When an In atom (neighbours O at 2.11, 2.15, 2.17, 2.28 and 2.31 Å; H at 1.77 Å; nearest metal Ga at 3.04 Å; 1.77 Å from the defect) at interstitial H (charge -1; as H on metal; nearest metals In at 1.8 Å, In at 2.1 Å, Ga at 2.7 Å, In at 3.2 Å and Ga at 3.4 Å) in In-Ga-O in the amorphous phase (In:Ga at. ratio 1:1) is calculated with HSE06 on r2SCAN geometries (remark: such values missed their lab check, which had only other elements; a learned potential made the glass; usually not the lowest form at this charge; includes a lasting rearrangement of the glass; the sign means little, as η is near 1), the ¹¹⁵In quadrupolar coupling constant C_Q is 271 MHz and the EFG tensor asymmetry is 0.92.
When an extra Ru atom in amorphous SiBCN with 8% H (mean over cells' lowest sites) is calculated with PBEsol on r2SCAN geometries (remark: not checked against measurements; the glass is a bond-switching model; the guest binds to a flaw of the glass in some cells; charge or spin leaves the guest in some cells; this method may prefer other sites), the charge-state transition level (+2/+1) referenced to the VBM is 0.38 eV.
When a Zn atom (bonded to 4 O; 3.80 Å from the defect) at an O vacancy holding one H (charge -1; as H on metal; the missing O was bonded to 1 In, 1 Ga and 2 Zn; nearest metals Zn at 1.5 Å, Ga at 1.7 Å, Zn at 2.0 Å, In at 2.6 Å and Ga at 3.5 Å) in amorphous In-Ga-Zn oxide (In:Ga:Zn = 1:3:6) is calculated with LAK on r2SCAN geometries (remark: such values missed their lab check; a learned potential made the glass; metals trap two of the electrons, and in HSE06 such forms are almost never as stable as charge +1), the ⁶⁷Zn quadrupole coupling constant (C_Q) is 16.9 MHz.
We ran r²SCAN on Ru_Ga in ordered Ga0.25Al0.75P (#215) (an ordered alloy) and found that its Bader charge of the Ru atom in charge state +1 is 0.25 e, its Bader charge of the Ru atom in charge state 0 is 0.23 e, its Bader charge of the Ru atom in charge state -1 is 0.19 e and its Bader charge of the Ru atom in charge state -2 is 0.12 e.
We ran DD-RSH-CAM on Au_Si in HfSiO4 (#141) and found that its minimum Au–O interatomic distance in charge state -2 is 1.91 Å, its magnitude of the Au displacement from its lattice site for defect charge -2 is 0.69 Å, its minimum Au–O interatomic distance in charge state -3 is 1.93 Å and its magnitude of the Au displacement from its lattice site for defect charge -3 is 0.88 Å.
When the vapor-phase conversion of RuH2(PF3)4 and NH2 into RuH(PF3)4 and NH3 by an abstraction mechanism is calculated with PBE0-D3(BJ)//ωB97X-D3(BJ) (remark: the same calculation in ωB97M-V missed its lab check on transition metals' reaction enthalpies), the Δ_rH(298 K) is -128.3 kJ/mol.
When the THF-ligated MoO2Cl2 losing atomic O in the gas phase to form MoOCl2(thf) (thf: tetrahydrofuran) is calculated with ωB97M-V//ωB97X-D3(BJ) (remark: not checked against measurements; a ground state's spin is unsure), the D_0 is 5.27 eV.
When the TiN/o-ZrO2/TiN stack in short circuit ((001)-oriented Pca2_1 film, Ti-terminated (111) electrodes) (8 cation planes thick, rock-salt TiN strained to fit the film, abrupt single-domain model, polarization counted from cubic fluorite, with 1/2 O added and 1/2 H added for each outermost cation at its top interface, at the top electrode) is calculated with RPBE on r2SCAN+rVV10 geometries (remark: the same calculation in r2SCAN+rVV10 missed its lab check; a band edge is near the Fermi level in r2SCAN+rVV10, so carriers may spill into the film; electrons in the film probably pin an interface's barrier; includes any change in the interface's bonding), the electron barrier change ΔΦ_n upon polarization switching (away from the electrode minus toward it) is 0.11 eV.
We ran HSE06 on the (Sr_Hf–W_Hf) defect complex in ordered Hf0.5Zr0.5O2 (#7) (polar orthorhombic phase, Hf and Zr in alternate (001) planes, charge +1, spin 1/2, about C1 symmetry, nucleus: O with 2 Hf at 2.02 to 2.15 Å and 1 Zr at 2.16 Å, 4.56 Å from the atom with the most spin) (remark: this charge is never the stable one) and found that its isotropic ¹⁷O HFCC is -3.02 MHz, its A_dip(¹⁷O) (A∥ = A_iso + 2A_dip) is -3.03 MHz, its ¹⁷O quadrupole coupling constant is 1.58 MHz, its asymmetry parameter of the electric-field-gradient (EFG) tensor is 0.39, its net spin within the atom's Voronoi cell is 0.017 electrons and its p contribution to the site's PAW-sphere spin magnetisation is 0.015 electrons.
When a surface Al atom (bonded to 3 O, and to Ru of the adsorbate; 0.5 Å below the adsorbate-free surface's top heavy atom) beside intact adsorbed RuCp2 on bare amorphous Al2O3 substrate (coverage 0.90 per nm²) is calculated with r2SCAN ΔSCF on r2SCAN+rVV10 geometries (remark: its lab check passed, but had no case like this; one small patch, and a learned potential made the glass; a bond of the surface opens), the Al 2p3/2 BE shift from the substrate signal is 0.19 eV, the Al 2p3/2 BE shift from the substrate line (initial-state part only) is 0.59 eV and the Al 2p3/2 core-level shift from the substrate line (final-state part only) is -0.40 eV.
When substitutional Pb solute at the (221)[1-10] Σ9 symmetric tilt grain boundary of fcc Al (one Pb atom per 0.48 nm² of boundary, pulled along its normal at 0 K with the lateral lattice held, 80-site bicrystal 5.6 Å across at its narrowest with boundaries 14 Å apart, strain counted from the clean bicrystal's length, tension positive) is calculated with RPBE, the σ_nn(ε = 0%) is -1.4 GPa, the σ_nn(ε = 3%) is 1.1 GPa, the σ_nn(ε = 6%) is 2.9 GPa, the σ_nn(ε = 9%) is 4.6 GPa, the σ_nn(ε = 12%) is 5.1 GPa and the σ_nn(ε = 15%) is 6.1 GPa.
We ran HSE06-D3(BJ)//r2SCAN+rVV10 on the reaction O-Co(C5H5)* + H2 → O-CoH* + CpH (co-reactant's ligand exchange; following O-H* + CoCp2 → O-Co(C5H5)* + CpH; the grafted Co is bonded to one O and one OH of the surface) on α-cristobalite SiO2(101) with 4.9 single silanols per nm² (1.63 nm² cell) (remark: not checked against measurements; its electronic state is in doubt; the reference surface isn't in its lowest form) and found that its adsorption energy before reaction, E(adsorbed) − E(separated) is -0.13 eV, its energy of the separated products relative to the separated reactants is 0.90 eV and its pre-desorption reaction energy, from separated reactants to adsorbed products is 0.44 eV.
When an O atom (bonded to 1 Ga and 2 Zn; to 2 Ga and 2 Zn without the defect; 2.58 Å from the defect) at an O vacancy (charge +2; the missing O was bonded to 1 In, 2 Ga and 1 Zn; nearest metals In at 1.9 Å, Ga at 2.2 Å, Zn at 2.2 Å, Ga at 2.3 Å and Zn at 2.9 Å) in amorphous In-Ga-Zn oxide (In:Ga:Zn = 2:1:1) is calculated with LAK on r2SCAN geometries (remark: such values missed their lab check; a learned potential made the glass), the ¹⁷O C_Q is 2.73 MHz.
We ran r2SCAN ΔSCF on r2SCAN+rVV10 geometries on a surface Ti atom (bonded to 5 N, and to N of the adsorbate; 0.2 Å above the adsorbate-free surface's top heavy atom) beside the adsorbed product of the step Zr(NMe2)4 → Zr(NMe2)3* + NMe2* on TiN(100) (clean surface) (coverage 0.86 per nm²) (remark: its lab check passed, but had no case like this; the program warned about the relaxation's electronic state; its calibration, in a metal, may not carry over; the product may have lower forms) and found that its E_B(Ti 2p3/2) (E_F = 0, calibrated to one experimental line) is 455.24 eV.
We ran r2SCAN ΔSCF on a Ga atom (neighbours O at 1.79, 1.85, 1.86 and 1.96 Å; nearest metal Ga at 2.90 Å; 1.8 Å from the defect) at an O vacancy (charge +2; the missing O was bonded to 3 Ga; nearest metals Ga at 1.8 Å, Ga at 2.0 Å, Ga at 2.3 Å, Ga at 2.5 Å and Ga at 3.2 Å) in amorphous In-Ga oxide (In:Ga = 1:5) (remark: not checked against measurements; a learned potential made the glass; includes a lasting rearrangement of the glass; without the cell's charged background, about 0.2 eV higher per unit of positive charge) and found that its Ga 2p core-level shift (CLS) from the mean Ga binding energy in the pristine film is 0.50 eV.
When Li_Zr in ZrB2 (#191) is calculated with r²SCAN, the Bader charge on Li is 0.88 e, the atomic magnetic moment of lithium is 0 Bohr magnetons, the V_rel is -2.9 Å3, the d_min(Li-B) is 2.52 Å and the d_min(Li-Zr) is 3.14 Å.
When an O atom (bonded to 2 In and 1 Zn at 1.94 to 2.17 Å) in In-Ga-Zn oxide (amorphous, 2:1:3 metal atomic ratio) (defect-free, quenched sample 4) is calculated with LAK on r2SCAN geometries (remark: such values missed their lab check; a learned potential made the glass), the ¹⁷O C_Q is 3.03 MHz.
When the (Ti_Hf–N_i) defect complex in monoclinic HfO2 (net spin 0 μB at charge +1 and 1 μB at charge 0, in a metastable form at charge 0) is calculated with HISS (remark: one charge is never the lowest (negative U); such values missed their lab check), the energy released on relaxing charge state +1 from the equilibrium geometry of charge state 0 to its own is 1.04 eV, the Huang–Rhys factor in charge state +1, starting from the geometry of charge state 0 is 20, the effective vibrational energy ħΩ of the charge +1 state along the +1/0 configuration coordinate is 46 meV, the energy released on relaxing charge state 0 from the equilibrium geometry of charge state +1 to its own is 1.06 eV, the Huang–Rhys factor in charge state 0, starting from the geometry of charge state +1 is 21 and the effective vibrational energy ħΩ of the charge 0 state along the +1/0 configuration coordinate is 45 meV.
We ran r2SCAN+rVV10 on a neutral N atom on C's site in diamond(001)-2×1, clean (1.01 nm² cell) (remark: a carrier lies partly on the slab's underside; the reference's carrier lies at the surface, so it depends on that one's depth) and found that its average bond length between N in the outermost atomic layer and its host neighbors is 1.50 Å and its average N–host bond length for N in the sixth atomic layer is 1.56 Å.
When a bilayer of GaSe-type GaInSe2 (Se-Ga-In-Se from the bottom) on ZrSe2 sliding from AbC AccA to AbC BaaB stacking (sites lettered from the bottom, anions in capitals, strained to a common lattice) is calculated with r2SCAN+rVV10 (remark: not checked against measurements; the shear stress is rough), the maximum restoring shear stress on sliding out of AbC AccA stacking is 334 MPa.
When the gas-phase dissociative ionization e⁻ + NbCl5(PMe3) → NbCl4(PMe3) + Cl⁺ + 2 e⁻ is calculated with B2GP-PLYP-D3(BJ)//ωB97X-D3(BJ) (remark: not checked against measurements), the thermochemical threshold at 0 K is 16.00 eV.
We ran rev-vdW-DF2 on BH3* → BH2* + H* on acac-precovered Mo(110) (2.3 acac/nm²) (1.75 nm² cell, acac: acetylacetonate) (remark: this method missed its lab check on clean surfaces' barriers; the layer rearranges into a higher form than its reference, and a lower one may exist; the layer has a lower arrangement that the search missed; the barrier may be too high, as the path starts above the reactants' lowest state) and found that its activation energy of the reverse reaction from the separately adsorbed products is 0.48 eV.
We ran ωB97M-V/SMD//B3LYP-D4 on H3O⁺-mediated hydrolytic cleavage of the Si-O linkage in Si(CH2CH2CF3)(CH3)2-OSiH3, a cluster model for a silylated oxide or low-k dielectric film, in water (3 further explicit waters, etchant at 1 mol/L, associative path) (remark: this method missed its lab check; probably too high, as the hydronium must stay beside the bond) and found that its gas-phase electronic energy component of the Gibbs free energy of activation at 25 °C is 4.6 kJ/mol, its implicit solvation term in ΔG‡ (25 °C) is 26.5 kJ/mol, its zero-point correction to the Gibbs free energy barrier at 25 °C is 8.5 kJ/mol, its ΔH‡_thermal (25 °C, excl. ZPE) is -1.1 kJ/mol and its entropy correction (-TΔS) to the Gibbs activation energy at 25 °C is 59.2 kJ/mol.
When single Sr atom on free-standing monolayer 1H-MoS2 with one S of the top layer substituted by O (where it lands from above, in a periodic sheet of 81 atoms) is calculated with r2SCAN+rVV10 (remark: the spin state depends on the k-mesh), the ε_HOMO relative to E_vac on the atom's side is -3.51 eV and the ε_LUMO relative to E_vac on the atom's side is -3.28 eV.
When Ti_Zn in zincblende ZnSe (net spin 1 μB at charge +1 and 2 μB at charge 0) is calculated with DD-r2SCAN (remark: such barriers missed their lab check, and real ones can be far lower), the classical electron capture barrier at charge +1 from the configuration coordinate diagram is 0.88 eV, the Marcus-theory energy barrier to electron capture, initial charge +1 is 0.82 eV, the classical activation energy for hole capture at charge 0, from the CC diagram is 1.06 eV and the ΔE_b for h⁺ capture (Marcus), initial charge state 0 is 0.96 eV.
When the gas-phase oxidative addition Rh(CH2CHCH2)(CO)2 + GeH4 → RhH(CH2CHCH2)(GeH3)(CO)2 is calculated with CCSD(T)//ωB97X-D3(BJ) (remark: the same calculation in ωB97M-V missed its lab check on transition metals' reaction enthalpies; a species has a lower, rearranged form), the Δ_rH(298 K) is -26.5 kJ/mol.
When the (B_Al–S_N) defect complex in w-AlN (charge 0, spin 1/2, about Cs symmetry, nucleus: N with 1 B at 1.60 Å and 3 Al at 1.90 to 1.93 Å, 1.6 Å from the atom with the most spin, mean of 2 alike) is calculated with HSE06 (remark: this charge is never the stable one), the ¹⁴N principal hyperfine coupling constant (smallest in magnitude) is 13.8 MHz, the ¹⁴N HFC principal value A_ii (second largest in magnitude) is 14.1 MHz, the principal ¹⁴N hyperfine coupling constant of largest magnitude is 18.9 MHz and the core contribution to A_iso(¹⁴N) is -0.50 MHz.
We ran HSE06 on r2SCAN geometries on an O atom (bonded to 3 Ga; 3.09 Å from the defect) at interstitial H (charge +1; as a hydroxyl; nearest metals Ga at 2.3 Å, Ga at 2.4 Å, Ga at 2.7 Å, Ga at 2.9 Å and Ga at 3.0 Å) in Ga-Zn-O in the amorphous phase (Ga:Zn at. ratio 5:1) (remark: such values missed their lab check; a learned potential made the glass) and found that its ¹⁷O C_Q is 6.35 MHz.
We ran DD-r2SCAN on Zr on Sc's site next to Zr on Sc's site in cubic Sc2O3 (Ia-3) (in its lowest form at each charge) (remark: not checked against measurements) and found that its trace of the relaxation volume tensor for q = -1, E_F at the VBM is 8.5 Å3 and its defect relaxation volume in charge state -1 at E_F = E_CBM is 7.2 Å3.
When the F_O defect in a-In-Ga-Zn-O with a cation ratio of In:Ga:Zn = 1:3:2 (at an O site originally bonded to Ga at 1.87 Å, Ga at 1.87 Å, Ga at 1.88 Å) is calculated with r²SCAN (remark: a learned potential made the glass; not checked against measurements; one site in one model; one of its charges may have a lower form; in a larger cell the conduction band may take its electrons), the charge-state transition level (+1/−1) under the CBM is -0.88 eV.
We ran harmonic transition-state theory on RPBE//rev-vdW-DF2 on the reaction Si3H8* → SiH3SiH2SiH2* + H* on Ni/Si-terminated NiSi(111) precovered with 1.9 acac per nm² (1.54 nm² cell, acac: acetylacetonate) (remark: an adsorbed state may be short-lived; the reactant is unbound in this method, so this means little) and found that its 200 °C forward rate constant, log10(k/s⁻¹) is 9.8, its 300 °C forward rate constant, log10(k/s⁻¹) is 10.3 and its 400 °C forward rate constant, log10(k/s⁻¹) is 10.6.
When the band of the bend of OH bonded to two Zn (mixed with the twist of SiH2 bonded to two O; torsion of OH bonded to Si; the higher in wavenumber of 2 such; one mode per cell) at the reacting site after the step O-SiH3* + H2O → O-SiH2(OH)* + H2 (earlier: SiH3(NiPr2) binds at O-H and loses NiPr2 as HNiPr2) on a-InGaZnO4 (6.9 OH/nm²) (1.2 nm² cell) is calculated with GGA-PBEsol (remark: such values missed their lab check in r2SCAN+rVV10; one small patch, and a learned potential made the glass; the product may have lower forms), the harmonic frequency is 811 cm^-1.